Crystal & Symmetry & Method & BR (300 K, r2SCAN) [GPa] \\
\hline
V5S8 & C2/m & r2SCAN, Reuss's bound at 300 K & 49.7 \\
ordered Ba₀.₁₂₅Ca₀.₈₇₅WO₄ & No. 81 & r2SCAN, Reuss's bound at 300 K & 73.6 \\
ZrNi₂Sb & No. 194 & r2SCAN, Reuss's bound at 300 K & 148.7 \\
Hf₇Ca₂O₁₆ & No. 148 & r2SCAN, Reuss's bound at 300 K & 188.2 \\
CuLiSi₂B₁₂ & No. 7 & r2SCAN, Reuss's bound at 300 K & 171.8 \\
TaNb2AuC2S & R3m & r2SCAN, Reuss's bound at 300 K & 186.6 \\
HfTa2Co2CuInSn2 & P3m1 & r2SCAN, Reuss's bound at 300 K & 150.0 \\
PaDyO₄ & No. 141 & r2SCAN, Reuss's bound at 300 K & 205.8 \\
Nb₃N₅ & No. 63 & r2SCAN, Reuss's bound at 300 K & 223.7 \\
ZrPbCa₂O₆ & No. 2 & r2SCAN, Reuss's bound at 300 K & 117.6 \\
neodymium tantalate & No. 23 & r2SCAN, Reuss's bound at 300 K & 115.8 \\
BeCoAlO4 & P4122 & r2SCAN, Reuss's bound at 300 K & 226.5 \\
Au₂Mo₃N₂ & No. 194 & r2SCAN, Reuss's bound at 300 K & 233.1 \\